Simulation summary

wurtz-stannite Cu2HgSiSe4, point defect Ti_Hg, 1 in 4 by HISS → theoretical gap between filled and empty levels 1.548 eV, net spin moment of the cell 2 μB, largest spin moment on one atom 1.659 μB
NaTl3Cu4Te2O12 (No. 12), point defect Ag_Cu, 1 in 8 by DFT (PBEsol) (remark: not the ground state) → theoretical gap between filled and empty levels 0.132 eV
strontium carbonate (SrCO3) (No. 44), point defect B_C, 1 in 8 by DD-PBE0 → theoretical gap between filled and empty levels 4.201 eV, net spin moment of the cell 1 μB, largest spin moment on one atom 0.652 μB
GeSi3 (No. 115), point defect V_Ge^{×} (site 1 of 2), 48-atom cell by HSE06 hybrid DFT (remark: doubtful: a label or description may not fit the structure that was computed) → theoretical gap between filled and empty levels 0.000 eV
Ga4NP3 (No. 160), point defect Sb_P (site 2 of 3), 1 in 12 by LC-ωPBE → theoretical gap between filled and empty levels 0.000 eV
BaFeS2O8 (P-3), neutral Fe interstitial, 36-atom cell by vdW-DF-cx → theoretical gap between filled and empty levels 0.038 eV
ZrTi3Te8, I substituting for Te (next to 3 Ti) in a sheet, 1 in 24 by mBEEF → theoretical gap between filled and empty levels 0.000 eV
gray arsenic (No. 166), point defect Pb_As, under +2.4% of biaxial strain in the (0001) plane, 12.5% Pb by rev-vdW-DF2 → theoretical gap between filled and empty levels 0.000 eV
In7NP6 (No. 8) by TM → theoretical gap between filled and empty levels 0.000 eV
InGa3Se2S2 (No. 164), point defect Ge_Ga (next to 1 Ga and 3 Se), 1 in 18 by r2SCANh → theoretical gap between filled and empty levels 0.129 eV, largest spin moment on one atom 0.135 μB
TiMo3Se4Te4 (P3m1) by mBEEF → theoretical gap between filled and empty levels 0.000 eV
GeSi7 (No. 13), point defect V_Si^{×} (site 2 of 4), 32-atom cell by DFT-LDA → theoretical gap between filled and empty levels 0.000 eV
K6MnTe4 (No. 186), point defect Fe_Mn, 1 in 4 by HSE06 hybrid DFT → theoretical gap between filled and empty levels 2.365 eV, net spin moment of the cell 19 μB, largest spin moment on one atom 4.472 μB
α-AgGaO2 (R-3m), Bi substituting for Ag, 1 in 13 by HISS → theoretical gap between filled and empty levels 1.215 eV, net spin moment of the cell 2 μB, largest spin moment on one atom 0.278 μB
spinel magnesium scandium selenide, point defect V_Sc^{×}, 28-atom cell by rSCAN → theoretical gap between filled and empty levels 0.000 eV
Ga6PSb5 (No. 25), point defect Sb_i^{×}, 24-atom cell by HSE06 hybrid DFT → theoretical gap between filled and empty levels 0.000 eV
Ba2OsHO6 (Cm), neutral O vacancy (site 1 of 5), 30-atom cell by HSE06 hybrid DFT (remark: not the ground state) → theoretical gap between filled and empty levels 1.408 eV, net spin moment of the cell 3 μB, largest spin moment on one atom 0.458 μB
copper metasilicate (CuSiO3) (No. 51) by HSE06+D3(BJ) (remark: not the ground state) → theoretical gap between filled and empty levels 3.800 eV, largest spin moment on one atom 0.751 μB
In3BAs2Sb2 (No. 1), point defect Ge_In (site 1 of 3), 1 in 12 by DFT (PBEsol) → theoretical gap between filled and empty levels 0.000 eV
Na2UF6 (No. 150) by HSE12 → theoretical gap between filled and empty levels 4.400 eV, largest spin moment on one atom 1.964 μB
InGa4Al3Se8 (No. 156), point defect Si_Al (site 1 of 3), 1 in 12 by HSE06+D3(BJ) → theoretical gap between filled and empty levels 0.000 eV
Hg3Zn2SeTe4 (No. 44), point defect V_Zn^{×} (next to 4 Te), 30-atom cell by BLYP → theoretical gap between filled and empty levels 0.000 eV
In2GaSb3 (No. 156), point defect B_Ga (site 1 of 2), 1 in 8 by MS1 → theoretical gap between filled and empty levels 0.000 eV
Ge7S3SeTe3 (P1), neutral S interstitial, 70-atom cell by DFT (PBEsol) → theoretical gap between filled and empty levels 0.000 eV